HSE03 predicts that Hf2ZrSSe5 (Cm) has a theoretical bandgap energy of 1.0 eV. WC+SOC gives CaCu3B (P-6m2, hexagonal) a theoretical bandgap energy of 0.0 eV. mBEEF predicts that LiMgTeI (P3m1, trigonal) has a theoretical bandgap energy of 3.7 eV. DFT (r2SCAN) gives In2Si2S3O3 (P1, triclinic) (-1% strain applied along the [001] axis) a theoretical bandgap energy of 2.0 eV.